At the GGA-PBEsol level, Ba₃OS₂ [P3̄m1] shows a volume per atom of 27.8 Å3/atom. At the GGA-PBEsol level, HfTi2SiC4 [P3m1] shows a volume per atom of 12.8 Å3/atom. According to GGA-PBEsol, La₃Au₃SbAs₂H₃ [R3] has a volume per atom of 18.8 Å3/atom. At the GGA-PBEsol level, Au3Pd [P63/mmc] shows a volume per atom of 16.4 Å3/atom.